1. Ga₂YSi₂ [C2/m, no. 12]: PBEsol formation energy -0.27 eV/atom
2. RuTi₂Ta [P4/mmm, no. 123]: rev-vdW-DF2 formation energy -0.36 eV/atom
3. HgCd₂S₂Te [Imm2, no. 44]: LDA (remark: doubtful: it includes the strain energy of another functional's geometry) formation energy -0.41 eV/atom
4. Al₄Ru₂Ti₃Sc₃ [I4/mmm, no. 139]: r2SCAN+D3(BJ)-ATM formation energy -0.53 eV/atom
5. SnCd [Pm3̄m, no. 221]: HSE06 (remark: doubtful: it includes the strain energy of another functional's geometry) formation energy 0.16 eV/atom
6. SrPdCu2 [R-3m]: r2SCAN formation energy -0.25 eV/atom
7. Nb5Mo3C4 [Cm]: PBEsol formation energy -0.42 eV/atom
8. La3Bi2S [Immm]: SG4 formation energy -1.36 eV/atom
9. SnNi₆Ta [P4/mmm, no. 123]: BEEF-vdW formation energy -0.27 eV/atom
10. CaLiSeCl [R3m, no. 160]: LDA (remark: doubtful: it includes the strain energy of another functional's geometry) formation energy -1.75 eV/atom
11. ZnPt₃Ca₂ [R3̄m, no. 166]: r2SCAN formation energy -0.98 eV/atom
12. CaB₂Te₄ [Cccm, no. 66]: HSE06 formation energy -0.31 eV/atom